Computed values

compound & space group & case & theory & remark & surface formation energy [J/m^2] \\
\hline
B2 TaW (110) & - & 9.2 Å film & MACE-MPA-0 (machine-learned potential) & - & 2.96 \\
In₂BAs₃ (100) & Imm2 & 5.9 Å film & PET-OMAD-S (machine-learned potential) & - & 0.49 \\
VNbS₄ (010) & Cmmm & 4.1 Å film & PET-OMAD-S (machine-learned potential) & - & 0.71 \\
rutile IrO₂ (001) & - & 4.7 Å film & GGA-PBE & doubtful: it includes the strain energy of another functional's geometry & 2.61 \\
hexagonal Rb₃Sb (0001) & - & 16.7 Å film & revPBE+D3(BJ) & doubtful: it includes the strain energy of another functional's geometry & 0.27 \\
ScAuGe (112̄0) & P6₃mc & 6.5 Å film & GGA-PBEsol & doubtful: the cells may differ in a second way, such as a distortion that only some of them made, so their differences needn't come from the stated change & 1.52 \\
Hf₂TaNbC₄ (110) & P4/mmm & 9.1 Å film & RPBE & doubtful: it includes the strain energy of another functional's geometry & 1.38 \\
TaVRu₂ (110) & P4/mmm & 10.3 Å film & DFT-LDA & doubtful: it includes the strain energy of another functional's geometry & 3.07 \\
Li₂Pt (112̄0) & P6/mmm & 12.5 Å film & r²SCAN & doubtful: it includes the strain energy of another functional's geometry & 0.93 \\
PdSe₂ (001) & Pa3̄ & 12.7 Å film & r²SCAN & - & 0.27 \\
RuNi₂Al₃ (100) & Cmmm & 4.0 Å film & GGA-PBEsol & - & 2.21 \\
CsCl-type CsI & Pm-3m & (110) surface, 15.9 Å film & PET-OMat-S (machine-learned potential) & - & 0.09 \\
InSb (110) & - & 4.6 Å film & MS2 & doubtful: it includes the strain energy of another functional's geometry & 0.39 \\
AuCuSn8 & C222 & (010) surface, 5.8 Å film & GGA-PBEsol & - & 0.40 \\
Al2AsSb & R3m & (11-20) surface, 6.3 Å film & LAK & doubtful: it includes the strain energy of another functional's geometry & 0.74 \\
HfGeO4 & Cmmm & (100) surface, 13.2 Å film & GGA-PBE & - & 0.77 \\